DFT results

When a surface Hf atom (bonded to 5 O, and to 3 F of the adsorbate; 1.1 Å below the adsorbate-free surface's top heavy atom) beside intact adsorbed WF6 on bare monoclinic HfO2(001) (coverage 0.95 per nm²) is calculated with PBEsol ΔSCF on r²SCAN+rVV10 geometries (remark: its lab check passed, but had no case like this; the surface is metastable, as it has a lower form; at best metastable, as a reacted form is lower; a bond of the surface opens; less sure for a transition metal in a compound), the core-level Hf 4f7/2 binding-energy shift (relative to the substrate's own line) is 0.57 eV.